Calculated properties

| Crystal | Symmetry | Case | Method | Remark | ETS for N2 dissociation in RPBE [eV] |
|---|---|---|---|---|---|
| tetragonal Ac2TlGe2 | P4/mbm | (110) surface plane | RPBE | on (110), next to Ac and Ge, at a higher saddle than the lowest, with the bond at 1.98 Å | 1.429 |
| tetragonal Dy5BS4 | I4/m | (001) surface plane | RPBE | on (001), next to B and Dy, at a higher saddle than the lowest, with the bond at 1.23 Å | 0.476 |